PBEsol on HSE06 geometries predicts that Si on Hf's site next to interstitial N in monoclinic HfO2 (space group P21/c) (charge 0, spin 1/2, about C1 symmetry, nucleus: O with 1 N at 1.33 Å and 2 Hf at 2.14 to 2.15 Å, 1.33 Å from the atom with the most spin) (remark: this charge is never the stable one; the sign means little, as η is near 1) has a quadrupole coupling eQVzz/h of ¹⁷O of -10.1 MHz. r²SCAN on HSE06 geometries predicts that a Sb_Si center in α-quartz silica (charge 0, spin 1/2, about C1 symmetry, nucleus: O with 1 Si at 1.61 Å and 1 Sb at 1.91 Å, 1.91 Å from the atom with the most spin) has a quadrupole coupling eQVzz/h of ¹⁷O of -6.47 MHz and a net spin on the atom (in its Voronoi cell) of 0.022 electrons. PBEsol on HSE06 geometries predicts that interstitial Al in α-Al2O3 (space group R-3c) (charge 0, spin 1/2, about C3 symmetry, nucleus: O with 4 Al at 1.81 to 2.02 Å, 1.81 Å from the atom with the most spin, mean of 3 alike) (remark: the state is in doubt; the sign means little, as η is near 1) has a quadrupole coupling eQVzz/h of ¹⁷O of -1.54 MHz.